Simulation summary

Compound  Symmetry  Functional  Bulk modulus (K) [GPa]
Sc6CS2  P21/c  r2SCAN  81.1